DFT results

Crystal, Case, Theory, Intrinsic atomic orbital charge on V [e], Intrinsic atomic orbital charge on the NH2OH ligand [e], Mean intrinsic atomic orbital charge per water ligand [e], Intrinsic atomic orbital charge on the most positive H [e], Spin population on V
[V(NH2OH)(H2O)5]³⁺(aq), "octahedral, triplet, ligand bound by 1 O on N, protonated at amine N; ligand, in any protonation state: hydroxylamine", ωB97M-V/SMD//B3LYP-D4 with no outer waters, 1.52, 0.43, 0.21, 0.454, 2.00